First-principles data

We ran linear response in PBEsol on Nb4C3H (Pm-3m, cubic) and found that its electron-phonon coupling strength is 0.59. When In2ZrBr6 (R-3, rhombohedral) is calculated with r²SCAN+rVV10 with independent particles and HSE06's gap, the high-frequency dielectric constant ε∞ in the independent-particle approximation is 5.04, the Abbe number Vd is 8.5, the polarization-dependent absorption edge shift is 0.11 eV, the theoretical maximum solar cell efficiency for a film 500 nm thick is 4.0 % and the absorption coefficient at 589 nm is 0.00 per μm. We ran r²SCAN+rVV10 on Ba2NiTiO5 (P4/mmm, tetragonal) (no spin) and found that its mass density is 6.37 g/cc and its E_coh is 6.00 eV/atom. We ran DFT-r2SCAN on CsZnSb(SO4)3 (P63) and found that its calculated band gap is 4.51 eV. We ran DFT-r2SCAN on AcPd5P3 (Cmcm, orthorhombic) and found that its formation energy is -0.79 eV/atom. We ran DFT-r2SCAN on CrSeI (Pmma, orthorhombic) and found that its average volume per atom is 26.4 Å³ per atom. We ran DFT-r2SCAN on CsSnI3 (P4/mbm, tetragonal) and found that its me* is 0.15 m0. When SrGe2P2 (P4_2mc, tetragonal) is calculated with DFT-r2SCAN, the net magnetic moment μ is 0.00 μ_B/atom. When Nd2Zn3P4 (P6_3/mmc, hexagonal) is calculated with r²SCANh (remark: 4f levels left out), the calculated band gap is 0.26 eV. We ran DFT-HSE06 on LuBiS2I2 (Pmmn, orthorhombic) and found that its calculated band gap is 2.24 eV. We ran DFT-r2SCAN on ZnCN2 (R3m) and found that its mass density is 3.57 g/cc, its energy relative to the most stable decomposition products is 62 meV/atom and its E_coh is 4.75 eV/atom. We ran HSE06+D3 on TlOCl (Pmmn, orthorhombic) and found that its formation energy is -0.74 eV/atom.